At the r2SCAN+rVV10 level, a shorted capacitor of wurtzite Al0.67Sc0.33N (0001) between SrO-ended SrIrO3(001) electrodes (8 cation planes thick, ordered alloy with zigzag chains of the rarer cation, cubic perovskite SrIrO3 strained to fit the film, single domain, polarity named as it started, at the interface that the polarization points away from) (remark: not checked against measurements; the electrode is strained by up to 5.1%; the film didn't stay uniform, so its phase and any polarization are only the starting ones; an electrode reconstructed; an interface reacted; the film reconstructed here) shows an areal density of contacts between nitrogen in the film and strontium in the electrode of 7.2 per nm², a smallest interatomic separation between film-side N and electrode-side Sr of 2.82 Å, an average N–Sr contact length (N in the film, Sr in the electrode) of 2.98 Å, an areal density of contacts between aluminum in the film and strontium in the electrode of 12.1 per nm², a smallest interatomic separation between film-side Al and electrode-side Sr of 3.27 Å and an average Al–Sr contact length (Al in the film, Sr in the electrode) of 3.50 Å.
At the harmonic transition-state theory on optB88-vdW//rev-vdW-DF2 level, the reaction PO* → O* + P* on Ir(211) (remark: the same calculation in rev-vdW-DF2 missed its lab check on barriers) shows a 200 °C forward rate constant, log10(k/s⁻¹) of 4.9, a 300 °C forward rate constant, log10(k/s⁻¹) of 6.2, a 400 °C forward rate constant, log10(k/s⁻¹) of 7.2 and a log10 of the reverse reaction rate per site in s⁻¹ at unit coverages and 300 °C of 2.7.
At the RPBE//rev-vdW-DF2 level, CN adsorbed on Al-terminated Al3Ta(110) (remark: the same calculation in rev-vdW-DF2 missed its lab check) shows a formation energy relative to CH₄(g), NH₃(g) and H₂(g) of 2.85 eV.
According to ωB97M-V/SMD//B3LYP-D4 with 12 explicit outer waters, the aqueous species TiO₂Cl(OH)²⁻ (tetrahedral, S = 0) has a net IAO charge on the outer-sphere waters of -0.56 e.
At the TASK on r2SCAN geometries level, 4H-SiC (P63mc) doped with phosphorus to 1.0×10²¹ cm⁻³ (2.08% of the carbon sites) (charge-neutral periodic doping, hexagonal site bonded to 4 silicon atoms, cell fixed to the undoped r2SCAN lattice, dopant site symmetry 3m, no spin-orbit interaction) (remark: the same calculation in HSE06 missed its lab check; another form is close in energy, and other methods may prefer it) shows a Fermi level position with respect to the valence band edge (EF − Ev) of 3.198 eV, an electron conductivity effective mass of 0.425 m_0 and an unscreened plasma frequency of 1.81 eV.
According to r2SCAN on HSE06 geometries, a vacancy of Ga next to interstitial H in wurtzite GaN (space group P63mc) (charge -1, spin 1/2, about C1 symmetry, nucleus: N with 4 Ga at 1.95 to 1.96 Å, 2.98 Å from the atom with the most spin, the higher in isotropic coupling's size of 2 such) has a ¹⁴N quadrupole coupling constant e²qQ/h of 0.09 MHz and a net spin within the atom's Voronoi cell of 0.043 electrons.
According to HSE06 on r2SCAN geometries, an O atom (bonded to 4 In and 1 Zn; to 3 In and 1 Zn without the defect; 1.66 Å from the defect) at an O vacancy (charge +2; the missing O was bonded to 2 In and 1 Zn; nearest metals In at 2.1 Å, Zn at 2.2 Å, In at 2.3 Å, Zn at 2.9 Å and In at 2.9 Å) in amorphous In-Zn-O with In:Zn = 1:1 (remark: such values missed their lab check; a learned potential made the glass) has a ¹⁷O C_Q of -1.73 MHz.
According to DD-PBE0 on HSE06 geometries, V_O–Y_Hf in m-HfO₂ (charge 0, spin 1/2, on the O site with 3 Hf at a mean 2.08 Å, about C1 symmetry, nucleus: O with 2 Hf at 2.02 to 2.04 Å and 1 Y at 2.23 Å, 3.68 Å from the atom with the most spin) has an isotropic ¹⁷O HFCC of -6.44 MHz, a ¹⁷O anisotropic HFCC A_aniso (A∥ = A_iso + 2A_aniso) of -1.86 MHz, an oxygen-17 quadrupole coupling constant (QCC) of 1.36 MHz and a net spin within the atom's Voronoi cell of 0.029 electrons.
At the scalar-relativistic ωB97M-V level, the isolated neutral V–Lu diatomic system (vs. Ecm, classical scattering on the repulsive part of V(r), lowest state found) (remark: not checked against measurements) shows a transport cross section at 100 eV of 3.94 Å², a transport cross section at 300 eV of 2.53 Å², a transport cross section at 1000 eV of 1.45 Å² and a transport cross section at 3000 eV of 0.784 Å².
At the LAK ΔSCF on r2SCAN geometries level, a Ga atom (neighbours O at 1.81, 1.82, 1.84 and 1.90 Å; nearest metal Ga at 3.08 Å) in low-density non-crystalline InGaZnO₄ (mass density 4.75 g/cm³) (undefected host, quenched structure no. 8) (remark: not checked against measurements; a learned potential made the glass) shows a ΔEB(Ga 2p) with respect to the pristine-film Ga average of -0.43 eV.
At the r2SCAN+rVV10 level, a loss peak (mostly the Ge-H stretch of GeH bonded to three Ge) in the infrared difference spectrum (after less before, reacting groups only, field normal to the surface, 20 cm-1 line width) of the step AsH3(g) + H* → AsH2* + H2(g) (at a surface Ge atom) on H-terminated Ge(111) (cell area 1.2 nm²) (remark: not checked against measurements; this method's intensities are noisy on Si and Ge, and weak ones by twofold or more; the product may have lower forms) shows an IIR lost per cell (one line of equal height) of 27 km/mol.
At the rev-vdW-DF2 level, the band of the Si-H stretch of SiH bonded to C and two Si (one mode per cell) at the reacting site after the step SiH4(g) → SiH3* + H* (at the two atoms of one dimer (bare Si and bare C)) on clean Si(001)-2×1 (2.4 nm² cell) (remark: not checked against measurements; the product may have lower forms) shows an IR band intensity per simulation cell (electric field along the surface normal) of 12 km/mol.
At the optB86b-vdW on r2SCAN geometries level, the point defect Ruᵢ in tungsten silicide WSi₂ (space group I4/mmm, #139) (remark: not checked against measurements; may not be converged with the cell's size) shows a dissolution energy of Ru, referenced to bulk Ru of 5.02 eV.
At the HSE06-D3(BJ)//r2SCAN+rVV10 level, the reaction N-H* + Hf(OiPr)4 → N-Hf(OiPr)3* + iPrOH (Hf(OiPr)4 = tetraisopropoxohafnium) at a full inhibitor layer of acetylacetone (enol) (bound by Hacac + NH2* → C5H7O2* + NH3; 3.4 per nm²), less one molecule per cell, on amorphous Si₃N₄ with surface densities of 4.3 NH₂ and 4.3 NH per nm² (1.16 nm² supercell) (remark: not checked against measurements; crowded by its periodic images; from a constrained structure, not a true saddle; its edge-sharing tetrahedra may be unusually reactive; one patch of a glass that a learned potential made; the slab has a lower form) shows a reaction barrier from the adsorbed state of 2.98 eV.
According to a collision-limit estimate on ωB97M-V//PBE0-D3(BJ), the gas-phase reaction GeHBr3 → GeHBr2 + Br (remark: not checked against measurements) has a log10 of the upper limit to the high-pressure-limit rate constant (s⁻¹) at 200 °C of -16.4, a log10 of the upper limit to the high-pressure-limit rate constant (s⁻¹) at 300 °C of -10.5 and a log10 of the upper limit to the high-pressure-limit rate constant (s⁻¹) at 400 °C of -6.4.
At the HSE06 + Boltzmann transport with a constant mean free path level, Hg3Tl (space group Pm-3m) (r2SCAN structure) (remark: the same calculation in r2SCAN missed its lab check) shows an ordinary RH at 295 K (low-field limit, negative if electron-like) of -6.07 ×10⁻¹⁰ m³/C.
At the r2SCAN + transition-state theory with r2SCAN vibrations level, the cobalt silicide CoSi₂ (space group Fm3̄m, #225) (Co excess of 0.2 at.%) (remark: this method missed its lab check on diffusion in compounds; a lower path may exist) shows an activation energy for net-transport (not tracer) diffusion of Co at 300 °C of 2.68 eV and an activation volume for net-transport (non-tracer) diffusion of Co of 0.52 atomic volumes.
At the harmonic transition-state theory on RPBE//rev-vdW-DF2 level, the surface reaction H₂O_ads → OH_ads + H_ads on single-crystal Rh(211) shows a 200 °C forward rate constant, log10(k/s⁻¹) of 4.8, a 300 °C forward rate constant, log10(k/s⁻¹) of 6.1, a 400 °C forward rate constant, log10(k/s⁻¹) of 6.9, a log10 of the reverse reaction rate per site in s⁻¹ at unit coverages and 300 °C of 2.9 and a common logarithm of the reaction probability per molecule striking the surface from the gas at 300 °C of -7.0.
At the r2SCAN level, Zn at the bcc Mo Σ9 (114)[11̄0] symmetric tilt GB (on a Mo site at a distance of 3.6 Å from the grain boundary plane, 1 solute atom per 0.84 nm² of boundary) (remark: this method missed its lab check) shows a dopant or impurity segregation energy, bulk Mo substitutional site as zero (negative if trapped) of 0.15 eV.
At the HSE06 on r2SCAN geometries level, a Ga atom (neighbours O at 1.85, 1.87, 1.88 and 1.95 Å; nearest metal Ga at 2.93 Å; 5.34 Å from the defect) at an O vacancy (charge +1; the missing O was bonded to 3 Ga; nearest metals Ga at 1.8 Å, Ga at 2.4 Å, Ga at 2.8 Å, Ga at 2.9 Å and Ga at 3.1 Å) in amorphous indium gallium zinc oxide with an atomic ratio of In:Ga:Zn = 1:4:1 (remark: a learned potential made the glass; this form is never the stable one in HSE06) shows a s-projected atomic spin population (PAW sphere) of 0.002 electrons, a p component of the local spin magnetization in the PAW sphere of 0.002 electrons and a net spin of d character in the atom's projector augmented-wave sphere of 0.000 electrons.
At the ωB97M-V/SMD//B3LYP-D4 level, TS2 of aqueous Si-N scission by OH⁻ (silicon nitride modeled as the cluster Si(NH₂)₃-N(SiH₃)₂) (3 further explicit waters, etchant at 1 mol/L, associative path; at this point: Si-N breaks) shows a Wiberg bond index (WBI) for the Si-N bond to the departing group of 0.23, an intrinsic atomic orbital partial charge on the central silicon atom of 1.73 e and an IAO charge on the leaving N of -1.35 e.
According to HSE06, a Si atom (bonded to 1 F at 1.66 Å, 1 N at 1.73 Å and 2 Si at 2.33 to 2.37 Å; bonded to the added F; 1.3 Å into the Si from the interface) at a regular Si-Si bond with added 2 F (charge 0; 1.3 Å into the Si from the interface) in a stack of nitrided SiO₂ on (001) silicon (remark: one small model of the interface) has a ground-state intrinsic atomic orbital charge q_IAO of Si of 0.95 e.
At the HSE06 on r2SCAN+rVV10 geometries level, Zn-Ta codoped zincblende AlN with 25% and 12.5% of the cations replaced, respectively (relaxed lattice parameters and positions (zero stress), one Al₃₀Zn₁₂Ta₆N₄₈ SQS, no configurational averaging) (remark: not checked against measurements) shows a ΔE relative to wurtzite of 69.6 meV per formula unit.
At the CCSD(T)//PBE0-D3(BJ) level, the gas-phase reaction Al(CH3CH(CH2)CH3)Cl2 → AlHCl2 + CH3C(CH2)CH3 (remark: the same calculation in ωB97M-V missed its lab check) shows a reaction enthalpy ΔrH at T = 298 K of 110.1 kJ mol⁻¹.
At the PBEsol + Boltzmann transport with a constant relaxation time level, intermetallic YPdTl (space group P6̄2m, #189) (after r2SCAN structural relaxation) (remark: the same calculation in r2SCAN missed its lab check on Hall coefficients for a constant mean free path; a component's sign depends on the scattering that is assumed; so anisotropic that a polycrystal's value can lie far from the mean) shows an ordinary RH at 295 K (H ∥ a, low-field limit, negative if electron-like) of 2.35 ×10⁻¹⁰ m³/C, an ordinary part of the weak-field Hall coefficient at 295 K for H//c (RH < 0 if electron-like) of 16.5 ×10⁻¹⁰ m³/C and a directionally averaged low-field Hall coefficient R0 at T = 295 K of 7.08 ×10⁻¹⁰ m³/C.
According to optB88-vdW//r2SCAN+rVV10, an inhibitor layer of butanethiol (bound by BuSH + NH2* → C4H9S* + NH3) on low-cristobalite SiO₂(101) carrying 4.9 surface-bound NH₂ species per nm² (1.63 nm² supercell) (remark: r2SCAN+rVV10 missed its lab check on layers' densities and losses; the slab has a lower form; this layer may not form) has a coverage-dependent reaction energy per added molecule (3.7 to 4.3 molecules per nm²) of -0.35 eV and a coverage-dependent reaction energy per added molecule (4.3 to 4.9 molecules per nm²) of -0.45 eV.
According to PBEsol (partly with r2SCAN force constants) + T-matrix and Boltzmann transport, the point defect O_N in wurtzite InN (defects of charge +1, no scattering by free electrons or holes, mean over crystal directions) (remark: the same calculation in r2SCAN missed its lab check on dopants that give free carriers; the defect's scattering is probably a little low; the host's gap nearly or wholly closes in this functional) has a defect concentration nd that lowers κL by 10% at 300 K of 5.2e+19 per cm³ and a defect concentration nd that lowers κL by 50% at 300 K of 7.8e+20 per cm³.
According to r2SCAN-D4//ωB97X-D3(BJ), gaseous In(C5Me5) (name: (pentamethylcyclopentadienyl)indium) (remark: not checked against measurements; the ion is at best metastable) has an EA_adiab of -0.11 eV and a first VDE of the corresponding monoanion of 0.31 eV.
According to scalar-relativistic MP2, the isolated neutral S–Cd diatomic system (lowest state found, E(AB) − E(A) − E(B)) (remark: not checked against measurements) has an interatomic potential at 1.2 Å of 45.30 eV, an interatomic potential at 1.3 Å of 29.20 eV, an interatomic potential at 1.4 Å of 18.51 eV, an interatomic potential at 1.5 Å of 11.34 eV, an interatomic potential at 1.6 Å of 6.546 eV and an interatomic potential at 1.8 Å of 1.355 eV.
According to DD-PBE0 on HSE06 geometries, N on O's site next to a vacancy of O in α-Al2O3 (space group R-3c) (charge +2, spin 1/2, about C1 symmetry, nucleus: N with 4 Al at 1.86 to 2.21 Å, part of the defect and with the most spin) has a ¹⁴N Fermi contact hyperfine constant of 23.5 MHz, a nitrogen-14 anisotropic hyperfine parameter (A∥ − a)/2 of 39.0 MHz, a ¹⁴N quadrupole coupling constant e²qQ/h of 5.64 MHz and a net spin within the atom's Voronoi cell of 0.833 electrons.
At the r2SCAN-D4//ωB97X-D3(BJ) level, the gas-phase dissociative ionization e⁻ + MgH(OiPr) → MgH + OiPr⁺ (rearranged) + 2 e⁻ (remark: not checked against measurements) shows a thermodynamic energy threshold E_thr at 0 K of 9.63 eV.
At the r2SCAN+rVV10 level, the reaction Cl* + Si2H6 → H* + SiH2(SiH3)Cl on Si₀.₅Ge₀.₅(100)-(2×1) slab with one Cl adsorbed on each atom of the surface dimers (1.22 nm² supercell) (remark: one random arrangement of the alloy) shows a r(H–Si) for the bond formed, product structure of 1.49 Å.